Calculated properties

formula	system	theory	remark	result
S substituting for Ti at the coincidence interface of C54 TiSi2(001) with Ru(0001)	area per solute atom 0.79 nm², surface unit cell ratio 1:3, rotation angle 29.9°, Ru strain 2% and 1.4%, axis convention a < b < c	DFT (r2SCAN)	not checked against measurements; an idealized interface, with no sites tried inside the Ru; the conductor would break within itself first	free-surface segregation energy from a substitutional site in bulk TiSi2 (negative if bound) (solute on the Ru fracture surface) -5.68 eV
S substituting for Ti at the metastable form of the coincidence interface of C54 TiSi2(001) with N-terminated TiN(111)	one solute atom per 1.38 nm², matched at 7:19 surface cells, rotated by 4.2°, TiN strained by -3.1% and -3.6%, with a the shortest axis and c the longest	DFT (r2SCAN)	not checked against measurements; an idealized interface, with no sites tried inside the TiN; the clean interface may be only metastable; the fracture surfaces are metastable; the conductor would break within itself first	E_seg^FS, substitutional solute from bulk TiSi2 to the TiSi2 fracture surface (negative = bound) -7.70 eV
As on an interfacial Si site (coherent interface, C54 TiSi2(001) / O-terminated α-quartz SiO2(0001))	one solute in every 0.59 nm², 1:1 surface cells coincident, 0.1° twist, SiO2 lattice strained by -2.9% and -3.4%, axes ordered from a (shortest) to c (longest)	DFT (r2SCAN)	not checked against measurements; an idealized interface, with no sites tried inside the SiO2; the host has moments that may be an artifact; the conductor would break within itself first; the fracture surfaces are metastable; the bare oxygen-rich face may have a lower form	E_seg^FS, substitutional solute from bulk TiSi2 to the TiSi2 fracture surface (negative = bound) -1.06 eV
As substituting for Si at the coincidence interface of C54 TiSi2(001) with bcc Ta(110)	area per solute atom 1.18 nm², surface unit cell ratio 6:15, rotation angle 10.7°, Ta strain 1.6% and 0.2%, axis convention a < b < c	DFT (r2SCAN)	not checked against measurements; an idealized interface, with no sites tried inside the Ta; the conductor would break within itself first	E_seg^FS, substitutional solute from bulk TiSi2 to the TiSi2 fracture surface (negative = bound) -1.03 eV